First-principles data

| Crystal | Case | Method | Remark | Ground-state IAO charge of Zr [e] |
|---|---|---|---|---|
| o-Hf$_{0.5}$Zr$_{0.5}$O$_{2}$(100) on a-SiO$_{2}$ | Zr atom (bonded to 6 O at 1.97 to 2.23 Å; 2.4 Å from the defect's centre; 3.8 Å into the orthorhombic Hf0.5Zr0.5O2 from the interface) at an O vacancy (charge +2; 5.9 Å into the orthorhombic Hf0.5Zr0.5O2 from the interface) in a stack | HSE | one small model of the interface; the alloy is an ordered stand-in | 1.58 |
| a-ZrO$_{2}$/a-SiO$_{2}$ stack | Zr atom (bonded to 5 O at 1.94 to 2.24 Å and 1 Si at 2.88 Å; 2.0 Å from the defect's centre; 1.3 Å into the amorphous ZrO2 from the interface) at an O vacancy (charge 0; 0.3 Å into the amorphous ZrO2 from the interface) in a stack | HSE | one small model of the interface | 1.47 |